Calculated properties

Crystal; Space group; Theory; Correction by diffusion Monte Carlo to the cohesive energy [eV per atom]
alpha-TeO₂; P4₁2₁2; diffusion Monte Carlo on cohesion (with LDA's fixed nodes, against r2SCAN+rVV10); -0.33
rock salt BaO; -; diffusion Monte Carlo on cohesion (with LDA's fixed nodes, against r2SCAN); -0.19
Si₂C₂H₃Cl₅; P-1; diffusion Monte Carlo on cohesion (with LDA's fixed nodes, against r2SCAN); 0.05
Ba₂(BO₃)Br; P-3m1; diffusion Monte Carlo on cohesion (with LDA's fixed nodes, against r2SCAN); -0.03
SiAs₄Te₈; F-43m; diffusion Monte Carlo on cohesion (with LDA's fixed nodes, against r2SCAN+rVV10); -0.18
C₂N₂; Pbca; diffusion Monte Carlo on cohesion (with LDA's fixed nodes, against r2SCAN); 0.03
elpasolite Rb₂NaScF₆; -; diffusion Monte Carlo on cohesion (with LDA's fixed nodes, against r2SCAN); 0.01
Ca₄P₆O₁₉; P-1; diffusion Monte Carlo on cohesion (with LDA's fixed nodes, against r2SCAN); -0.03
MgAl₂SiN₄; I-42m; diffusion Monte Carlo on cohesion (with LDA's fixed nodes, against r2SCAN); 0.00
Mg3SbN; Pm-3m; diffusion Monte Carlo on cohesion (with LDA's fixed nodes, against r2SCAN); -0.13
NaSCN; Pnma; diffusion Monte Carlo on cohesion (with LDA's fixed nodes, against r2SCAN+rVV10); -0.05
zinc-blende AlAs; F-43m; diffusion Monte Carlo on cohesion (with LDA's fixed nodes, against r2SCAN); -0.03
Li2SrSiSe4; I-42m; diffusion Monte Carlo on cohesion (with LDA's fixed nodes, against r2SCAN+rVV10); -0.11
SrCa₂Sb₂; P-3m1; diffusion Monte Carlo on cohesion (with LDA's fixed nodes, against r2SCAN+rVV10); -0.33
antifluorite Na2S; Fm-3m; diffusion Monte Carlo on cohesion (with LDA's fixed nodes, against r2SCAN+rVV10); -0.04
SrP₂; Pna2₁; diffusion Monte Carlo on cohesion (with LDA's fixed nodes, against r2SCAN); -0.14
alpha-Si3N4; P31c; diffusion Monte Carlo on cohesion (with LDA's fixed nodes, against r2SCAN); 0.08
LiSiB; P6₃mc; diffusion Monte Carlo on cohesion (with LDA's fixed nodes, against r2SCAN); -0.10
Be₂Si₂As₃P; C2; diffusion Monte Carlo on cohesion (with LDA's fixed nodes, against r2SCAN); -0.08
Ba₅As₂O₂; Ima2; diffusion Monte Carlo on cohesion (with LDA's fixed nodes, against r2SCAN+rVV10); -0.35
(HPOCl₃)(AsF₆); Pnma; diffusion Monte Carlo on cohesion (with LDA's fixed nodes, against r2SCAN+rVV10); -0.10
BaSi₆N₈; Imm2; diffusion Monte Carlo on cohesion (with LDA's fixed nodes, against r2SCAN+rVV10); -0.10
LiHC₂O₂; P2₁/c; diffusion Monte Carlo on cohesion (with LDA's fixed nodes, against r2SCAN+rVV10); -0.03
B4C; Cm; diffusion Monte Carlo on cohesion (with LDA's fixed nodes, against r2SCAN); -0.11